Computed values

Compound, Space group, Functional, Result
hexagonal Mn2Co3Si, "P6_3/mmc, hexagonal", DFT (r2SCAN), largest atomic moment 3.73 μB; magnetisation 1.99 T; size of the spin polarisation at Fermi level 48 %; lead of parallel spins over the best other order 53 meV per magnetic atom
monoclinic Li5Cu2Fe5O12, "C2, monoclinic", r2SCAN+U+rVV10, largest atomic moment 3.97 μB; magnetisation 0.00 T; lead of parallel spins over the best other order -57 meV per magnetic atom
orthorhombic Co3Ni5, "Cmmm, orthorhombic", DFT (r2SCAN), largest atomic moment 2.03 μB; magnetisation 1.28 T; size of the spin polarisation at Fermi level 66 %; lead of parallel spins over the best other order 97 meV per magnetic atom
trigonal Mg2VO3, "P-3m1, trigonal", r2SCANh, largest atomic moment 2.16 μB; magnetisation 0.00 T; lead of parallel spins over the best other order -299 meV per magnetic atom